Calculated properties

| crystal | symmetry | case | functional | remark | long-time d-shell moment in the paramagnet (maximum over sites) [μ_B] | largest instantaneous d-electron local moment [μ_B] |
|---|---|---|---|---|---|---|
| RbKPdBr4 | Pmmm | - | PBEsol+DMFT | - | 0.006 | 0.799 |
| FeIr4Ge3 | P4/mmm | - | PBEsol+DMFT | - | 2.659 | 2.833 |
| MoN₂ | P6₃/mmc | external pressure of 10 GPa | PBEsol+DMFT | - | 0.028 | 1.659 |
| AgCr₂BiBr₈ | I422 | - | PBEsol+DMFT | not the ground state | 4.050 | 4.115 |